Computed values

Formula  Space group  Case  Theory  Remark  Result
Pt2NiFe  Pmmm, no. 47  -  r2SCAN+SOC  -  m_orb(Fe) for M ∥ b 0.064 Bohr magnetons; m_orb(Pt) for M ∥ b 0.083 Bohr magnetons; Fe orbital moment for magnetization along the c axis 0.084 Bohr magnetons; Ni orbital moment for magnetization along the c axis 0.041 Bohr magnetons; Pt orbital moment for magnetization along the c axis 0.091 Bohr magnetons
TaSr2N3  C2/c, no. 15  S atom occupying a N lattice site, Wyckoff site 8f, x = 0.17, y = 0.34, z = 0.37, optimal growth conditions for forming this defect  r2SCAN with HSE06 band edges  -  defect formation energy of the +1 charge state for E_F at the valence band edge -0.42 eV
MoMnS4  P-6m2, no. 187  -  r2SCAN+SOC  -  Mn orbital moment for magnetization along the c axis 0.014 Bohr magnetons; Mn orbital moment for magnetization along [1 −1 0] 0.000 Bohr magnetons
WInBiO6  P-31c, no. 163  p-type conduction  r2SCAN+SOC  -  peak thermoelectric power factor per relaxation time at 900 K for a thermopower magnitude of 100 μV/K or more 22 ×10¹⁰ W/(m K² s)
GaPtNiMg  I-4m2, no. 119  -  r2SCAN  -  main component V_zz of the EFG tensor at Pt 9.99 ×10²¹ V/m²; asymmetry parameter of the electric field gradient at Pt 0.00
double perovskite YBa2SbO6  -  Y antisite on the Sb site, at the allowed chemical potentials that minimize its formation energy  r2SCAN with HSE06 band edges  -  formation energy with the Fermi level at midgap -0.53 eV
LiLaGe2  Pnma  electrons  r2SCAN+SOC  The undoped crystal's own electrons and holes change the coefficient by 10 μV/K or more up to 10²¹ per cm³ at 300 K, up to 10²¹ at 600 K and up to 10²¹ at 900 K, and the second set's often at heavier doping and lower temperature too. Those values, of which some even have their sign reversed, hang on the overlap, and on giving electrons and holes the same relaxation time. r2SCAN can close a real gap. HSE06 gives these bands no gap  Seebeck coefficient (1e+18 cm⁻³ doping, 900 K) -6 μV/K; Seebeck coefficient (1e+19 cm⁻³ doping, 900 K) -6 μV/K
In5MnSc  P4/mmm, no. 123  -  r2SCAN+SOC  -  Mn orbital moment for magnetization along the c axis 0.000 Bohr magnetons; orbital moment of Sc for a-axis magnetisation -0.014 Bohr magnetons; orbital moment of Mn for a-axis magnetisation 0.012 Bohr magnetons
InAlAs2 (110) with an YIn3 overlayer  -  -  r2SCAN  -  interfacial energy 0.34 J/m2
TlIr(PO4)2  C2/m  -  r2SCAN shifted to the HSE06 gap  -  coefficient of direct absorption for 589 nm light 26 per μm
RhLaTeO6  P-31c, no. 163  n-type carriers  HSE06+SOC  -  Seebeck coefficient (1e+18 cm⁻³ doping, 600 K) -794 μV/K; Seebeck coefficient (1e+19 cm⁻³ doping, 600 K) -596 μV/K; Seebeck coefficient (1e+20 cm⁻³ doping, 600 K) -397 μV/K; Seebeck coefficient (1e+21 cm⁻³ doping, 600 K) -196 μV/K
Pb3In5  P4/mmm, no. 123  -  r2SCAN  -  E above hull 20 meV per atom
Na2SnIr2S6  C2/m  193Ir Mössbauer spectrum  r2SCAN  -  electric quadrupole splitting at the iridium nucleus 1.05 mm/s; main component V_zz of the EFG tensor at Ir 6.66 ×10²¹ V/m²; asymmetry parameter of the electric field gradient at Ir 0.33
OsLiO4  P2/c, no. 13  -  r2SCAN  -  main component V_zz of the EFG tensor at Os -15.7 ×10²¹ V/m²; asymmetry parameter of the electric field gradient at Os 0.21; absolute value of eQV_zz/h at the osmium nucleus 326 MHz; highest Os NQR frequency 164 MHz
Ba(BrO3)2·H2O  C2/c, no. 15  p-type conduction  HSE06+SOC  The holes are so heavy that they may hop rather than move in bands, which the calculation assumes  maximum power factor divided by relaxation time at 300 K 12 ×10¹⁰ W/(m K² s); maximum power factor divided by relaxation time at 600 K 12 ×10¹⁰ W/(m K² s); maximum power factor divided by relaxation time at 900 K 11 ×10¹⁰ W/(m K² s)
ZnMg2SeS2  Cmc2_1, no. 36  -  r2SCAN  signs depend on the cell's orientation  electro-optic coefficient r33 -0.18 pm/V
GaN–TiO1.22N0.52 interface  -  -  r2SCAN with hybrid band edges  a learned potential made the glass; this method failed a lab check: barrier for electrons  conduction band offset (barrier for electrons) 0.073 eV
ZrGeO4  I41/a  Cl on O's site  r2SCAN with HSE06 band edges  -  (1+/1-) thermodynamic transition level below the conduction band edge 0.86 eV
AuV4C2As  P-6m2, no. 187  -  r2SCAN  -  elastic tensor component C13 143 GPa
Pd2As  Cmc21  holes  HSE06+SOC  -  Seebeck coefficient (1e+20 cm⁻³ doping, 900 K) 1 μV/K
GaMnLa3S7  P6_3, no. 173  -  r2SCAN+SOC  -  magnetocrystalline anisotropy constant -0.076 MJ/m³; magneto-crystalline anisotropy energy E_MCA -0.13 meV per magnetic atom
quartz-type GeO2  -  P–F complex (P_Ge–F_O)  r2SCAN  F_O–P_Ge(0) has rearranged away from the named sites  binding energy of the complex for (F_O–P_Ge) (q = 0) from F_O (q = -1) + P_Ge (q = +1) (positive means attraction) 0.51 eV
Zn4AuCa  Cmcm, no. 63  197Au Mössbauer parameters  r2SCAN  -  electric quadrupole splitting at the gold nucleus -1.49 mm/s; main component V_zz of the EFG tensor at Au -12.7 ×10²¹ V/m²; asymmetry parameter of the electric field gradient at Au 0.84
Pt2Rh4V  C2/m, no. 12  -  r2SCAN  -  main component V_zz of the EFG tensor at Pt 2.04 ×10²¹ V/m²; asymmetry parameter of the electric field gradient at Pt 0.09